First-principles data

ordered Al0.625In0.125Ga0.25Sb0.25As0.75 [Pm, #6] was studied in r²SCAN+rVV10, where its calculated direct band gap equals 1.047 eV.

wurtzite CuCl (-1% (0001) biaxial strain) was studied in GFN1-xTB (tight binding), where its calculated VBM–CBM gap equals 1.8 eV. In experiments on unstrained CuCl (zincblende, F-43m), the band gap is 3.4 eV.

PdMg intermetallic [P4/mmm, #123] was studied in DFT (PBEsol), where its Debye temperature (elastic) equals 311.3 K.

Within MACE-MPA-0+D3(BJ) (machine-learned potential), PbCaHfSnO6 [F-43m] is found to have an E_form of -2.6 eV per atom.

Within DFT (PBEsol), Cd5Sn intermetallic [R32, #155] ((0001) plane strained biaxially by +2%, remaining dimensions unchanged) is found to have an average distance from each atom to its closest neighbor of 3.091 angstrom, a shortest center-to-vertex distance in the Sn coordination polyhedron of 3.118 angstrom and a longest center-to-vertex distance in the Sn coordination polyhedron of 3.260 angstrom.

Within MACE-MPA-0 (machine-learned potential), Ru2CoPtAl4 intermetallic [Cmmm, #65] is found to have an E_form of -0.8 eV per atom.

Within PET-OMat-S (machine-learned potential), ordered YRe2Si0.5Ge0.5C [Amm2, #38] is found to have an E_form of -0.4 eV per atom.

Mg2Te3O8 [C2/c] was studied in DFT (r2SCAN), where its reciprocal of the direction-averaged inverse hole effective mass equals 1.343 m_0.

HfVO4 [P21] was studied in PBEsol+U, where its net magnetic moment μ equals 0.2 μB/atom.

the yttrium scandium nitride YSc2N3 [P-3m1, #164] was studied in PET-MAD-S 1.6 (machine-learned potential), where its C44 equals 147.1 GPa, its Poisson's ratio from the Hill-averaged bulk and shear moduli equals 0.172, its longitudinal acoustic velocity (polycrystalline average) equals 8.586 km s⁻¹, its vt (polycrystal) equals 5.406 km s⁻¹ and its Debye temperature (elastic) equals 765.5 K.

the barium aluminum tin oxide Ba3Al2SnO8 [Cm, #8] was studied in DFT (PBEsol), where its electron band mass equals 0.44 m_0.

Within DFT (r2SCAN), the rubidium cadmium fluoride RbCdF3 [Pm-3m, #221] (-0.75% (110) biaxial strain) is found to have a calculated direct band gap of 5.078 eV.

Within DFT (r2SCAN), the tungsten carbide WC [R3m, #160] ((0001) plane strained biaxially by -3.6%, remaining dimensions unchanged) is found to have a calculated VBM–CBM gap of 0.0 eV. In experiments on unstrained WC (P-6m2), the band gap is 0 eV (a metal, no gap).

Within DFT (PBE), the indium gallium arsenide In2GaAs3 [Imm2, #44] (keeping the In2GaSb3 lattice) is found to have a calculated VBM–CBM gap of 0.0 eV.

Ta2Nb2CN3 [Cm] was studied in DFT (PBEsol), where its cell volume per atom equals 13 A^3/atom.

the barium hafnium titanium oxide Ba3Hf2TiO9 [P4/mmm, #123] was studied in DFT (r2SCAN), where its E_form equals -3.6 eV per atom.

Within r²SCAN0+D4, ordered AlP0.6As0.4 [R3m, #160] is found to have a calculated direct band gap of 4.035 eV.

Within GFN1-xTB (tight binding), ordered W0.5Mo0.5S1.75Se0.25 [P3m1, #156] is found to have a reciprocal of the direction-averaged inverse hole effective mass of 0.796 m_0, a Voigt–Reuss–Hill shear modulus of 30.25 GPa, an aggregate Young's modulus Y (VRH) of 77.25 GPa, a C11 of 175.6 GPa and a C12 of 37.82 GPa.

Within rVV10, the lead chloride PbCl2 [P3m1, #156] is found to have a Voigt–Reuss–Hill shear modulus of 7.70 GPa, an aggregate Young's modulus Y (VRH) of 20.58 GPa, a C11 of 40.18 GPa, a C12 of 21.92 GPa and a C13 of 18.54 GPa. In experiments on PbCl2 (orthorhombic, Pnma), the shear modulus is 10.24 GPa (single crystal, 298 K, isotropic Hill average from single-crystal elastic constants, Brillouin scattering).

FeCoF2Cl2 [Cmmm, #65] was studied in DFT (PBE), where its net magnetic moment μ equals 0.2 μB/atom.

TaWCN [R3m, #160] was studied in DFT-LDA, where its density of states within about 0.2 eV of the Fermi energy equals 0.324 states/eV per atom and its average Fermi velocity equals 6.687 10⁵ m/s.

TaGe2Sb [R3m, #160] (+3% (0001) biaxial strain) was studied in DFT (r2SCAN), where its cell volume per atom equals 22 A^3/atom.

MoW2 intermetallic [Fmmm, #69] was studied in MACE-MPA-0 (machine-learned potential), where its cell volume per atom equals 16 A^3/atom.

Within PET-OMat-S (machine-learned potential), the indium gold oxide InAu3O2 [Pmma, #51] (+2.25% [001] uniaxial strain) is found to have a strain energy of 0.777 meV/atom and an applied uniaxial stress (σ > 0 for tension) of 0.524 GPa.

the tantalum tungsten oxide TaWO4 [P-6m2, #187] was studied in rev-vdW-DF2, where its cell volume per atom equals 12 A^3/atom.

WVS3Te [P3m1] was studied in r²SCAN+rVV10, where its net magnetic moment μ equals 0.1 μB/atom.

ordered Hf0.25Zr0.75O2 [C2/m, #12] (at 4 GPa) was studied in DFT (r2SCAN), where its electron band mass equals 0.88 m_0.

W4S5Se3 [Pm] was studied in PBE0@PBE, where its calculated VBM–CBM gap equals 1.9 eV.

Within DFT-LDA, ordered Ge0.25Sn0.75S1.25Se0.75 [Pm, #6] ((001) plane strained biaxially by +1.6%, remaining dimensions unchanged) is found to have a calculated VBM–CBM gap of 0.3 eV.

Ca4GeN4 [P2_1/c, #14] ((010) plane strained biaxially by +3%, remaining dimensions unchanged) was studied in PET-OMat-S (machine-learned potential), where its strain energy equals 16.27 meV/atom and its mean in-plane stress σ∥ (positive = tensile) equals 5.101 GPa.

Within PET-MAD-S 1.6 (machine-learned potential), ordered CuCl0.5I0.5 [P3m1, #156] is found to have a bulk modulus of 49 GPa.

Within DFT (r2SCAN), CoNiCu2 [P3m1] (-2.4% biaxial strain in the (0001) plane) is found to have a density of states within about 0.2 eV of the Fermi energy of 0.522 states/eV per atom, a spin polarisation near the Fermi level of -40.27 % and a highest spin moment of any atom of 1.825 μ_B.